Computed values

| Crystal | Symmetry | Method | Incompressibility [GPa] |
|---|---|---|---|
| monoclinic KLiCdO2 | C2/m | DFT-PBEsol | 53 |